reaction Ru(CH2CHCHCH2)(PhEt)* → Ru(PhEt)* + CH2CHCHCH2* on Ru(10-11), PhEt: ethylbenzene | harmonic transition-state theory on r²SCAN+rVV10//rev-vdW-DF2 (remark: the same calculation in rev-vdW-DF2 missed its lab check on barriers) | log10 of the backward rate constant in s⁻¹ (300 °C, per site at unit coverages) 10.9